{"compound": "HfV2Ni9", "space_group": "P4/mmm", "method": "r2SCAN+SOC", "orbital moments (spins along c, V) [μB]": -0.007, "orbital moments (spins along a, V) [μB]": -0.008}
{"compound": "ZrNb₃Co₈ intermetallic", "space_group": "#156", "method": "r2SCAN", "bulk modulus [GPa]": 192}